First-principles data

[PBEsol] ZrInSn (Cmcm): Debye temperature from elastic wave velocities = 308.3 K
[PBEsol] CsMg2Cd2P3 (R-3m): Debye temperature from elastic wave velocities = 292.8 K
[PBEsol] Nb8 Sn1 (Fmmm): Debye temperature from elastic wave velocities = 317.3 K
[PBEsol] Al7 Ni1 (C2/m): Debye temperature from elastic wave velocities = 487.0 K